Calculated properties

ZrIr7 (space group Fm-3m)
functional: r²SCAN
theoretical density: 20.14 g/cc
E_hull (compound itself excluded from the hull): 13 meV per atom
cohesive energy E_c: 7.33 eV atom⁻¹
electronic density of states at the Fermi level N(E_F): 0.60 per eV per atom

WSrN3 (space group P1)
functional: r²SCAN
theoretical density: 7.25 g/cc
E_hull (compound itself excluded from the hull): 53 meV per atom
cohesive energy E_c: 5.64 eV atom⁻¹

ordered MnGa0.5Al0.5 (space group Pmmm)
functional: r²SCAN
theoretical density: 6.13 g/cc
E_hull (compound itself excluded from the hull): -2 meV per atom
cohesive energy E_c: 3.51 eV atom⁻¹
electronic density of states at the Fermi level N(E_F): 0.33 per eV per atom

CuMg24Ni7O32 (space group P4/mmm)
functional: r2SCAN+U
theoretical density: 4.41 g/cc
E_hull (compound itself excluded from the hull): 7 meV per atom